DFT results

crystal, system, functional, remark, ionisation energy I from bulk Ev at the face with higher E_vac [eV], depth of the bulk valence band maximum below the lower of the two surface vacuum levels [eV]
a free-standing (001) film of 6 cation layers cut from tetragonal (P42/nmc) Hf0.5Zr0.5O2, "indexed on a 3.6 × 3.6 × 5.2 Å cell, Hf and Zr in alternate planes, with 4 H2O taken up on each face per 26 Å² cell", one-shot HSE06 on r²SCAN+rVV10 orbitals and geometries, this method missed its lab check; it may have no barrier to the lower form; some molecules are loosely bound and turn easily; sensitive to the arrangement of H; only metastable; the k-mesh can miss a band edge, 8.30, 8.21